In3AlF6 in Immm; r2SCAN; energy spacing of the two uppermost valence bands: 0.63 eV
RaHfP2O8 in No. 12; r2SCAN; E above hull: 0.0 meV atom⁻¹; cohesive energy per atom: 6.20 eV per atom; mass density: 5.32 g/cm³; heat of formation with spin-orbit effects included: -3.088 eV per atom